Simulation summary

1. triclinic TiV7O16 (space group P1, no. 1): r²SCAN crystallographic density D_x 4.455 g/cm3, average nearest-neighbour interatomic distance 1.797 angstrom, cell length a 5.098 angstrom, unit-cell parameter b 5.328 angstrom, cell length c 9.064 angstrom, mean Ti–neighbor distance (6 nearest neighbors) 1.964 angstrom
2. monoclinic Al4Se3S3 (space group Cm, no. 8): r²SCAN+D3(BJ) crystallographic density D_x 3.462 g/cm3, average nearest-neighbour interatomic distance 2.320 angstrom, cell length a 19.15 angstrom, unit-cell parameter b 3.680 angstrom, cell length c 6.004 angstrom, β (conventional cell) 91.25 degrees
3. monoclinic Ba2CaMgPt4Ga4 (space group C2/m, no. 12): GGA-PBEsol crystallographic density D_x 8.832 g/cm3, average nearest-neighbour interatomic distance 2.764 angstrom, cell length a 16.99 angstrom, unit-cell parameter b 4.455 angstrom, cell length c 7.792 angstrom, β (conventional cell) 116.9 degrees
4. monoclinic Ti2Cd (space group C2/m, no. 12): r²SCAN crystallographic density D_x 6.320 g/cm3, average nearest-neighbour interatomic distance 2.821 angstrom, mean Cd–neighbor distance (12 nearest neighbors) 3.033 angstrom
5. PdNb2Se3S3 (space group Cm): r²SCAN+D3(BJ) crystallographic density D_x 5.585 g/cm3, average nearest-neighbour interatomic distance 2.443 angstrom, cell length a 12.25 angstrom, unit-cell parameter b 3.316 angstrom, cell length c 10.23 angstrom, β (conventional cell) 116.5 degrees
6. orthorhombic WRu2Pt (space group Cmcm, no. 63): r²SCAN crystallographic density D_x 16.82 g/cm3, average nearest-neighbour interatomic distance 2.667 angstrom, cell length a 5.541 angstrom, unit-cell parameter b 9.447 angstrom, cell length c 4.383 angstrom, mean Pt–neighbor distance (12 nearest neighbors) 2.737 angstrom
7. triclinic P8Se11S (space group P1, no. 1): HSE06+D3 crystallographic density D_x 3.625 g/cm3, average nearest-neighbour interatomic distance 2.246 angstrom, cell length a 4.561 angstrom, unit-cell parameter b 10.26 angstrom, cell length c 11.24 angstrom, mean S–neighbor distance (2 nearest neighbors) 2.114 angstrom
8. Nb2ZrVB3 (space group Cm): r²SCAN crystallographic density D_x 6.265 g/cm3, average nearest-neighbour interatomic distance 2.205 angstrom, cell length a 10.68 angstrom, unit-cell parameter b 3.268 angstrom, cell length c 5.538 angstrom, β (conventional cell) 98.80 degrees
9. hexagonal KHfBr3 (space group P63/mmc, no. 194): r²SCAN crystallographic density D_x 5.035 g/cm3, average nearest-neighbour interatomic distance 2.921 angstrom, cell length a 7.932 angstrom, cell length c 5.535 angstrom, mean Br–neighbor distance (2 nearest neighbors) 2.772 angstrom
10. Mg6In2Ga (space group Immm): r²SCAN crystallographic density D_x 3.814 g/cm3, average nearest-neighbour interatomic distance 3.030 angstrom, cell length a 4.359 angstrom, unit-cell parameter b 9.200 angstrom, cell length c 9.666 angstrom, mean Mg–neighbor distance (12 nearest neighbors) 3.126 angstrom
11. triclinic InAl5P2Bi3As (space group P1, no. 1): GGA-PBEsol crystallographic density D_x 5.205 g/cm3, average nearest-neighbour interatomic distance 2.509 angstrom, cell length a 8.463 angstrom, unit-cell parameter b 9.474 angstrom, cell length c 9.494 angstrom, mean Bi–neighbor distance (4 nearest neighbors) 2.724 angstrom
12. Cs3RbAg2PAs (space group Pm): HSE crystallographic density D_x 4.669 g/cm3, average nearest-neighbour interatomic distance 3.076 angstrom, cell length a 6.732 angstrom, unit-cell parameter b 6.446 angstrom, cell length c 6.907 angstrom, β (conventional cell) 107.0 degrees
13. tetragonal Sc10HfZrAg8 (space group I4/mmm, no. 139): r²SCAN crystallographic density D_x 6.365 g/cm3, average nearest-neighbour interatomic distance 2.976 angstrom, cell length a 4.733 angstrom, cell length c 36.85 angstrom, mean Hf–neighbor distance (12 nearest neighbors) 3.244 angstrom, mean Zr–neighbor distance (12 nearest neighbors) 3.244 angstrom
14. monoclinic Ti12FeCo3 (space group C2/m, no. 12): r²SCAN crystallographic density D_x 5.654 g/cm3, average nearest-neighbour interatomic distance 2.535 angstrom, cell length a 10.17 angstrom, unit-cell parameter b 8.834 angstrom, cell length c 5.347 angstrom, β (conventional cell) 99.40 degrees
15. MgZr3Sc3Sn (space group Pm): r²SCAN crystallographic density D_x 5.028 g/cm3, average nearest-neighbour interatomic distance 3.118 angstrom, cell length a 6.329 angstrom, unit-cell parameter b 5.188 angstrom, cell length c 6.376 angstrom, β (conventional cell) 119.5 degrees
16. LaNiPt3Ga6 (space group P-6m2): r²SCAN crystallographic density D_x 10.91 g/cm3, average nearest-neighbour interatomic distance 2.574 angstrom, cell length a 7.287 angstrom, cell length c 3.976 angstrom, mean Pt–neighbor distance (8 nearest neighbors) 2.674 angstrom, mean Ni–neighbor distance (8 nearest neighbors) 2.509 angstrom